Compound  System  Method  Remark  O 1s CLS vs. mean BE inside a-Al<sub>2</sub>O<sub>3</sub> [eV]  O 1s BE shift due to initial-state effects, relative to the average BE inside the a-Al<sub>2</sub>O<sub>3</sub> layer [eV]  Final-state contribution to the O 1s core-level shift relative to the mean line inside the amorphous Al<sub>2</sub>O<sub>3</sub> [eV]
amorphous Al2O3 on amorphous InGaZnO4  O atom (bonded to 3 Al at 1.77 to 1.82 Å; 1.4 Å into the amorphous Al2O3 from the interface) in a stack  PBEsol ΔSCF on HSE06 geometries  atoms' shifts narrowly missed their lab check; one small model of the interface  0.69  0.66  0.03